First-principles data

ZrTi3N (space group Cmcm); r²SCAN (remark: the magnetic order is undecided); largest site-resolved magnetic moment: 0.05 μ_B; net magnetization: 0.01 T; magnitude of the spin polarization at the Fermi level: 6 %; energy of the lowest non-ferromagnetic order relative to the ferromagnetic state: 0.0 meV per magnetic atom
Gd2 Hg1 O4 (space group P-3m1); r²SCAN; largest site-resolved magnetic moment: 6.84 μ_B; net magnetization: 0.00 T; energy of the lowest non-ferromagnetic order relative to the ferromagnetic state: -3 meV per magnetic atom
Ba1 O4 Ru1 (space group I4_1/a); r²SCAN; largest site-resolved magnetic moment: 0.80 μ_B; net magnetization: 0.00 T; energy of the lowest non-ferromagnetic order relative to the ferromagnetic state: -6 meV per magnetic atom
YZr2Bi (space group Cmcm); r²SCAN (remark: the magnetic order is undecided); largest site-resolved magnetic moment: 0.09 μ_B; net magnetization: 0.03 T; magnitude of the spin polarization at the Fermi level: 26 %; energy of the lowest non-ferromagnetic order relative to the ferromagnetic state: 1 meV per magnetic atom
B6 Er2 Ni3 (space group Cmmm); r²SCAN (remark: 4f moments left out); largest site-resolved magnetic moment: 0.28 μ_B; net magnetization: 0.05 T; magnitude of the spin polarization at the Fermi level: 15 %; energy of the lowest non-ferromagnetic order relative to the ferromagnetic state: 4 meV per magnetic atom
Cu1 Ge1 Ni1 O4 (space group Imma); r2SCAN+U; largest site-resolved magnetic moment: 1.64 μ_B; net magnetization: 0.00 T; energy of the lowest non-ferromagnetic order relative to the ferromagnetic state: -34 meV per magnetic atom
HfCoSn (space group P-62m); r²SCAN; largest site-resolved magnetic moment: 1.24 μ_B; net magnetization: 0.00 T; magnitude of the spin polarization at the Fermi level: 0.00 %; energy of the lowest non-ferromagnetic order relative to the ferromagnetic state: -73 meV per magnetic atom
Cs1 I3 Ni1 (space group P6_3/mmc); r²SCAN; largest site-resolved magnetic moment: 1.44 μ_B; net magnetization: 0.00 T; energy of the lowest non-ferromagnetic order relative to the ferromagnetic state: -11 meV per magnetic atom